open-framework silicon (Si24) (#63), Ir substitutional (site 3 of 3), 1 in every 60 substituted
functional: GGA-PBEsol
remark: doubtful
net spin magnetisation per cell: 0.263 μB
maximum atom-resolved spin moment: 0.030 μB

monoclinic intermetallic Hf2CoSn (#11), (010) facet, d_slab = 7.2 Å
functional: HSEsol+SOC
E_vac − EF: 4.0 eV

BiTeS (C2/m), (010) surface, 8.5 Å film
functional: GGA-PBEsol
E_vac − EF: 4.6 eV

Ni5Al (P-62m)
functional: PBEsol+DMFT
long-time d-shell moment in the paramagnet (maximum over sites): 0.190 μB
max. instantaneous d moment: 1.018 μB

orthorhombic calcium fluoride, substitutional Er impurity at the Ca site, 1 in every 8 substituted
functional: HSE
calculated HOMO-LUMO gap: 1.796 eV
net spin magnetisation per cell: 2 μB
maximum atom-resolved spin moment: 2.002 μB

TiAu9 (C2/m), Pd substituting for Au (site 2 of 5), 1 in 27
functional: r²SCAN
substitution energy E_sub: -0.5 eV

tetragonal platinum rhodium sulfide PtRh2S4 (#141)
functional: r²SCAN
density of states within about 0.4 eV of the Fermi energy: 0.516 states/eV per atom

Au5Ag4 (I4/mmm), (100) surface, 13.0 Å film
functional: r²SCAN
specific surface energy: 1.1 J/m²

Ta2WCN2 (P1), S substituting for N (site 2 of 2), 1 in 12
functional: r²SCAN
density of states within about 0.4 eV of the Fermi energy: 0.192 states/eV per atom

Cu3Mo2O9 (P-1), Zn substituting for Cu (site 1 of 3), 1 in 6
functional: N12-SX
remark: doubtful
calculated widest band gap in the vicinity of the Fermi level: 3.236 eV
calculated HOMO-LUMO gap: 3.236 eV
net spin magnetisation per cell: 3 μB
maximum atom-resolved spin moment: 0.737 μB

trigonal intermetallic Fe2Al (#164), (0001) facet, d_slab = 10.2 Å
functional: MEAM (force field)
specific surface energy: 1.9 J/m²

tetragonal intermetallic Sc2Ag3 (#139), (110) facet, d_slab = 9.8 Å
functional: GGA-PBEsol
E_vac − EF: 4.0 eV